Formula & Space group & Case & Functional & Remark & Result & experimental value \\
\hline
copper tantalum fluoride (CuTaF6) & R-3, no. 148 & - & r²SCAN+rVV10 & - & shear modulus 12 GPa; Young's modulus 30 GPa & - \\
Cu2TcI6 & P21/c & - & DFT-r2SCAN & - & density 5.67 g/cm³; cohesive energy 2.60 eV/atom & - \\
cerium cobalt germanide (CeCo9Ge4) & I4/mcm, no. 140 & - & DFT-r2SCAN & not an altermagnet & spin polarisation of a current along its best direction 0.00 %; largest altermagnetic splitting 0.00 eV; mean altermagnetic splitting 0.000 eV & - \\
Sr2AlSbO6 & Fm-3m & - & the RPA on formation and cohesion (on r²SCAN's orbitals) & - & formation energy by the RPA -2.84 eV per atom; cohesive energy by the RPA 5.21 eV per atom & - \\
Ag2CdSnTe3S & Cm, no. 8 & - & DFT-r2SCAN & - & bulk modulus 44 GPa & - \\
V5Mn4Os & P4/mmm & (110) surface & DFT-r2SCAN & - & surface energy 2.41 J/m2 & - \\
Ag2GeTeS2 & Cmc2_1, no. 36 & - & DFT-r2SCAN & - & density 5.26 g/cm³; energy above competing phases 35 meV/atom; cohesive energy 3.18 eV/atom & - \\
GdNiSi2 & Cmcm & (111) surface & DFT-r2SCAN & - & surface energy 1.56 J/m2 & - \\
FeCo4Ga intermetallic & C2/m, no. 12 & - & DFT-r2SCAN & - & volume 11.5 Å³/atom & - \\
TiV5 & P-1 & (111) surface & DFT-r2SCAN & - & work function 3.86 eV & - \\
2H-MoS2 & P63/mmc & - & r²SCAN+rVV10 & - & formation energy -0.99 eV/atom & formation enthalpy = -275.7 kJ/mol, or -0.9525 eV/atom (hexagonal, 298 K) \\
ScCdIn2 & P4/mmm & - & r²SCAN+rVV10 & - & formation energy -0.41 eV/atom & - \\